Calculated properties

Task: estimate the GGA-PBEsol result for the (100) face of Hg$_2$CuBS$_4$ (#82) (10.9 Å thick film).
Answer: E$_{surf}$ 0.6 J/m²

Q: What does GGA-PBEsol give for the (11-20) surface of ScNi2Sb (P63/mmc) (10.5 Å film)?
A: The E$_{surf}$ is 1.6 J/m².

Task: estimate the HSE06 result for the (100) face of VBaAs$_2$O$_8$ (#12) (4.1 Å thick film) (remark: doubtful: it includes the strain energy of another functional's geometry).
Answer: E$_{surf}$ 1.5 J/m²

Task: estimate the HSE06 result for the (11-20) surface of CsCrTe2 (R-3m) (6.2 Å film) (remark: doubtful: it includes the strain energy of another functional's geometry).
Answer: E$_{surf}$ 0.3 J/m²

Q: What does GGA-PBEsol give for the (100) face of sodium copper trifluoride (NaCuF$_3$) (#62) (11.1 Å thick film) (remark: doubtful)?
A: The E$_{surf}$ is 0.4 J/m².

Task: estimate the r2SCAN+D3(BJ) result for the (010) face of TiNb$_2$C$_3$ (#12) (14.0 Å thick film).
Answer: E$_{surf}$ 3.9 J/m²

Task: estimate the HSE03+SOC result for the (11$\bar{2}$0) face of In$_3$Te (#166) (4.1 Å thick film) (remark: doubtful: it includes the strain energy of another functional's geometry).
Answer: E$_{surf}$ 0.3 J/m²

Q: What does r²SCAN give for the (110) face of ZrLu$_2$O$_5$ (#63) (7.6 Å thick film)?
A: The E$_{surf}$ is 0.9 J/m².